First-principles data

1. In5 cluster on freestanding monolayer MoS2 with one in 16 top S atoms missing, non-reacted adsorption configuration: r2SCAN+rVV10 (remark: this method missed its lab check; the flat form isn't level) energy of the heaped or upright form less the flat-lying form 0.11 eV
2. Al4/Ru(0001), non-reacted adsorption configuration: RPBE (remark: the same calculation in r2SCAN+rVV10 missed its lab check; a larger cell may hold a lower, longer shape) energy of the heaped or upright form less the flat-lying form 1.33 eV